Calculated properties

Crystal, Space group, Case, Theory, Result
VSrF6, R-3m, ferromagnetic, PBEsol, atomic volume 12.6 A^3/atom
Cu3Ni5, Cmmm, -, r²SCAN, "speed of sound (longitudinal, polycrystalline) 5.685 km s⁻¹; transverse acoustic velocity v_T in polycrystalline form 2.898 km s⁻¹; Debye temperature from elastic constants 437.2 K"
AlCu6Ni, P4/mmm, -, r²SCAN, DOS within ~0.2 eV of E_F 0.404 states/eV per atom; polycrystalline shear modulus in the Voigt-Reuss-Hill approximation 62.24 GPa; Hill-averaged Young's modulus 165.9 GPa; elastic constant C11 206.0 GPa; elastic constant C12 144.2 GPa; elastic constant C13 144.6 GPa
Ruddlesden-Popper ZrBa2O4, I4/mmm, uniaxial strain ε = +3% along [001], WC, onset energy of strong light absorption (abs. coeff. 10/μm) 4.119 eV; optical reflectivity at a wavelength of 589 nm 14.85 %; refractive index at 589 nm 2.254; k (589 nm) 0.000; refractive index at 193 nm 2.174; k (193 nm) 1.077